Calculated properties

Task: estimate the HSE06 on r2SCAN geometries result for InAs (space group F-43m) doped with 5.6×10²⁰ cm⁻³ Ga occupying 3.12% of the In sublattice (periodic array of neutral dopants, at the undoped r2SCAN+rVV10 lattice, no spin-orbit coupling) (remark: this method missed its lab check).
Answer: theoretical energy gap change due to doping, between the band edges of host character -0.025 eV

Q: What does LAK on r2SCAN geometries give for O-substituted BP (F-43m, P-site dopant fraction 6.25%, dopant concentration 2.7×10²¹ cm⁻³) (periodic array of neutral dopants, at the undoped r2SCAN lattice, site symmetry 3m, no spin-orbit coupling) (remark: not checked against measurements; other states lie between the host-like edges)?
A: The theoretical energy gap change due to doping, between the band edges of host character is 0.268 eV.

Task: estimate the LAK on r2SCAN geometries result for AlAs (space group F-43m) doped with 3.4×10²⁰ cm⁻³ O occupying 1.56% of the As sublattice (periodic array of neutral dopants, at the undoped r2SCAN lattice, site symmetry 3m, no spin-orbit coupling) (remark: not checked against measurements; other states lie between the host-like edges).
Answer: theoretical energy gap change due to doping, between the band edges of host character 0.038 eV

Q: What does DFT-r2SCAN give for ZnSe (space group F-43m) doped with 3.4×10²⁰ cm⁻³ Li occupying 1.56% of the Zn sublattice (periodic array of neutral dopants, at the undoped r2SCAN lattice, no spin-orbit coupling) (remark: the same calculation in HSE06 missed its lab check)?
A: The theoretical energy gap change due to doping, between the band edges of host character is 0.019 eV.

Q: What does r2SCAN on r2SCAN+rVV10 geometries give for F-doped 2H-MoTe2 (P63/mmc, 6.25% of Te sites substituted, 1.6×10²¹ cm⁻³) (bulk layered crystal, periodic array of neutral dopants, at the undoped r2SCAN+rVV10 lattice, site symmetry 3m, no spin-orbit coupling) (remark: not checked against measurements; another form is close in energy, and other methods may prefer it)?
A: The theoretical energy gap change due to doping, between the band edges of host character is 0.300 eV.

Task: estimate the HSE06 on r2SCAN+rVV10 geometries result for 2H-MoS2 (P63/mmc) with As on 1.56% of the S sites (5.8×10²⁰ cm⁻³) (bulk layered crystal, periodic array of neutral dopants, at the undoped r2SCAN+rVV10 lattice, no spin-orbit coupling) (remark: this method missed its lab check).
Answer: theoretical energy gap change due to doping, between the band edges of host character -0.102 eV

Task: estimate the HSE06 on r2SCAN geometries result for substitutionally In-doped w-CdSe (P6_3mc), In on 6.25% of the Cd sites, 1.1×10²¹ cm⁻³ (periodic array of neutral dopants, at the undoped r2SCAN+rVV10 lattice, no spin-orbit coupling) (remark: this method missed its lab check).
Answer: theoretical energy gap change due to doping, between the band edges of host character -0.290 eV

Q: What does HSE06 on r2SCAN geometries give for Sb-substituted InAs (F-43m, As-site dopant fraction 6.25%, dopant concentration 1.1×10²¹ cm⁻³) (periodic array of neutral dopants, at the undoped r2SCAN+rVV10 lattice, no spin-orbit coupling) (remark: this method missed its lab check)?
A: The theoretical energy gap change due to doping, between the band edges of host character is 0.033 eV.

Q: What does TASK on r2SCAN geometries give for InSb (F-43m) with As on 3.12% of the Sb sites (4.5×10²⁰ cm⁻³) (periodic array of neutral dopants, at the undoped r2SCAN+rVV10 lattice, no spin-orbit coupling) (remark: the same calculation in HSE06 missed its lab check)?
A: The theoretical energy gap change due to doping, between the band edges of host character is -0.062 eV.

Task: estimate the LAK on r2SCAN geometries result for Li-substituted ZnTe (F-43m, Zn-site dopant fraction 6.25%, dopant concentration 1.1×10²¹ cm⁻³) (periodic array of neutral dopants, at the undoped r2SCAN+rVV10 lattice, no spin-orbit coupling) (remark: the same calculation in HSE06 missed its lab check).
Answer: theoretical energy gap change due to doping, between the band edges of host character 0.077 eV

Task: estimate the LAK on r2SCAN geometries result for Sb-substituted ZnTe (F-43m, Te-site dopant fraction 6.25%, dopant concentration 1.1×10²¹ cm⁻³) (periodic array of neutral dopants, at the undoped r2SCAN+rVV10 lattice, no spin-orbit coupling) (remark: the same calculation in HSE06 missed its lab check).
Answer: theoretical energy gap change due to doping, between the band edges of host character -0.134 eV

Q: What does TASK on r2SCAN geometries give for ZnTe (space group F-43m) doped with 5.6×10²⁰ cm⁻³ Na occupying 3.12% of the Zn sublattice (periodic array of neutral dopants, at the undoped r2SCAN+rVV10 lattice, no spin-orbit coupling) (remark: the same calculation in HSE06 missed its lab check)?
A: The theoretical energy gap change due to doping, between the band edges of host character is -0.024 eV.

Task: estimate the r2SCAN on r2SCAN+rVV10 geometries result for F-doped 2H-WSe2 (P63/mmc, 6.25% of Se sites substituted, 2.0×10²¹ cm⁻³) (bulk layered crystal, periodic array of neutral dopants, at the undoped r2SCAN+rVV10 lattice, site symmetry m, no spin-orbit coupling) (remark: not checked against measurements; another form is close in energy, and other methods may prefer it; other states lie between the host-like edges).
Answer: theoretical energy gap change due to doping, between the band edges of host character 0.044 eV

Q: What does LAK on r2SCAN geometries give for Na-substituted ZnTe (F-43m, Zn-site dopant fraction 6.25%, dopant concentration 1.1×10²¹ cm⁻³) (periodic array of neutral dopants, at the undoped r2SCAN+rVV10 lattice, no spin-orbit coupling) (remark: the same calculation in HSE06 missed its lab check)?
A: The theoretical energy gap change due to doping, between the band edges of host character is 0.020 eV.

Task: estimate the TASK on r2SCAN geometries result for C-doped AlN (P63mc, 1.39% of Al sites substituted, 6.7×10²⁰ cm⁻³) (periodic array of neutral dopants, at the undoped r2SCAN lattice, site symmetry m, no spin-orbit coupling) (remark: not checked against measurements; another form is close in energy, and other methods may prefer it; other states lie between the host-like edges).
Answer: theoretical energy gap change due to doping, between the band edges of host character -0.192 eV

Q: What does LAK on r2SCAN geometries give for GaAs (space group F-43m) doped with 6.9×10²⁰ cm⁻³ B occupying 3.12% of the Ga sublattice (periodic array of neutral dopants, at the undoped r2SCAN lattice, no spin-orbit coupling) (remark: the same calculation in HSE06 missed its lab check)?
A: The theoretical energy gap change due to doping, between the band edges of host character is -0.148 eV.

Q: What does LAK on r2SCAN geometries give for Hf_Ti-doped TiO2 anatase (I41/amd) at 1.56% Ti-site occupancy (4.6×10^20 cm^-3) (periodic array of neutral dopants, at the undoped r2SCAN lattice, no spin-orbit coupling) (remark: the same calculation in HSE06 missed its lab check)?
A: The theoretical energy gap change due to doping, between the band edges of host character is 0.018 eV.

Q: What does LAK on r2SCAN geometries give for Si-substituted BP (F-43m, P-site dopant fraction 6.25%, dopant concentration 2.7×10²¹ cm⁻³) (periodic array of neutral dopants, at the undoped r2SCAN lattice, no spin-orbit coupling) (remark: the same calculation in HSE06 missed its lab check)?
A: The theoretical energy gap change due to doping, between the band edges of host character is -0.141 eV.

Task: estimate the LAK on r2SCAN geometries result for Se-substituted AlSb (F-43m, Sb-site dopant fraction 6.25%, dopant concentration 1.1×10²¹ cm⁻³) (periodic array of neutral dopants, at the undoped r2SCAN+rVV10 lattice, no spin-orbit coupling) (remark: the same calculation in HSE06 missed its lab check).
Answer: theoretical energy gap change due to doping, between the band edges of host character -0.025 eV

Q: What does HSE06 on r2SCAN geometries give for ZnSe (F-43m) with I on 3.12% of the Se sites (6.9×10²⁰ cm⁻³) (periodic array of neutral dopants, at the undoped r2SCAN lattice, no spin-orbit coupling) (remark: this method missed its lab check)?
A: The theoretical energy gap change due to doping, between the band edges of host character is -0.036 eV.

Task: estimate the TASK on r2SCAN geometries result for ZnSe (space group F-43m) doped with 3.4×10²⁰ cm⁻³ I occupying 1.56% of the Se sublattice (periodic array of neutral dopants, at the undoped r2SCAN lattice, no spin-orbit coupling) (remark: the same calculation in HSE06 missed its lab check).
Answer: theoretical energy gap change due to doping, between the band edges of host character -0.014 eV

Q: What does TASK on r2SCAN geometries give for AlSb (F-43m) with C on 3.12% of the Al sites (5.4×10²⁰ cm⁻³) (periodic array of neutral dopants, at the undoped r2SCAN+rVV10 lattice, no spin-orbit coupling) (remark: not checked against measurements)?
A: The theoretical energy gap change due to doping, between the band edges of host character is -0.076 eV.

Task: estimate the LAK on r2SCAN+rVV10 geometries result for V-substituted 2H-MoTe2 (P63/mmc, 3.12% of Mo replaced, N_V = 4.1×10²⁰ cm⁻³) (bulk layered crystal, periodic array of neutral dopants, at the undoped r2SCAN+rVV10 lattice, no spin-orbit coupling) (remark: the same calculation in HSE06 missed its lab check).
Answer: theoretical energy gap change due to doping, between the band edges of host character -0.034 eV

Task: estimate the LAK on r2SCAN geometries result for β-Ga2O3 (C2/m) with La on 1.67% of the Ga sites (6.3×10²⁰ cm⁻³) (periodic array of neutral dopants, site beside 6 O, at the undoped r2SCAN lattice, no spin-orbit coupling) (remark: the same calculation in HSE06 missed its lab check; other states lie between the host-like edges).
Answer: theoretical energy gap change due to doping, between the band edges of host character 0.072 eV

Q: What does DFT-r2SCAN give for GaP (space group F-43m) doped with 3.9×10²⁰ cm⁻³ S occupying 1.56% of the P sublattice (periodic array of neutral dopants, at the undoped r2SCAN lattice, no spin-orbit coupling) (remark: the same calculation in HSE06 missed its lab check)?
A: The theoretical energy gap change due to doping, between the band edges of host character is -0.008 eV.

Task: estimate the DFT-r2SCAN result for AlP (space group F-43m) doped with 7.6×10²⁰ cm⁻³ Si occupying 3.12% of the Al sublattice (periodic array of neutral dopants, at the undoped r2SCAN lattice, no spin-orbit coupling) (remark: the same calculation in HSE06 missed its lab check).
Answer: theoretical energy gap change due to doping, between the band edges of host character -0.025 eV

Q: What does HSE06 on r2SCAN geometries give for antimony-doped rutile GeO2 (P42/mnm), 6.25% Ge-site substitution, 2.2×10²¹ cm⁻³ (periodic array of neutral dopants, at the undoped r2SCAN lattice, no spin-orbit coupling) (remark: this method missed its lab check)?
A: The theoretical energy gap change due to doping, between the band edges of host character is -0.260 eV.

Task: estimate the DFT-r2SCAN result for InSb (space group F-43m) doped with 2.3×10²⁰ cm⁻³ Ge occupying 1.56% of the Sb sublattice (periodic array of neutral dopants, at the undoped r2SCAN+rVV10 lattice, no spin-orbit coupling) (remark: the same calculation in HSE06 missed its lab check).
Answer: theoretical energy gap change due to doping, between the band edges of host character -0.019 eV

Q: What does DFT-r2SCAN give for Ge (Fd-3m) with Be on 1.56% of the Ge sites (6.8×10²⁰ cm⁻³) (periodic array of neutral dopants, at the undoped r2SCAN lattice, no spin-orbit coupling, conduction band edge taken at L) (remark: the same calculation in HSE06 missed its lab check; the band edge that is followed isn't the host's outermost in this method)?
A: The theoretical energy gap change due to doping, between the band edges of host character is -0.039 eV.

Task: estimate the LAK on r2SCAN geometries result for AlP (space group F-43m) doped with 7.6×10²⁰ cm⁻³ Be occupying 3.12% of the Al sublattice (periodic array of neutral dopants, at the undoped r2SCAN lattice, no spin-orbit coupling) (remark: the same calculation in HSE06 missed its lab check).
Answer: theoretical energy gap change due to doping, between the band edges of host character -0.022 eV

Q: What does HSE06 on r2SCAN geometries give for diamond (Fd-3m) with Si on 1.56% of the C sites (2.8×10²¹ cm⁻³) (periodic array of neutral dopants, at the undoped r2SCAN lattice, no spin-orbit coupling) (remark: this method missed its lab check; other states lie between the host-like edges)?
A: The theoretical energy gap change due to doping, between the band edges of host character is -0.181 eV.

Q: What does DFT-r2SCAN give for In-substituted ZnSe (F-43m, Zn-site dopant fraction 6.25%, dopant concentration 1.4×10²¹ cm⁻³) (periodic array of neutral dopants, at the undoped r2SCAN lattice, no spin-orbit coupling) (remark: not checked against measurements; its carriers are neither clearly free nor bound)?
A: The theoretical energy gap change due to doping, between the band edges of host character is -0.214 eV.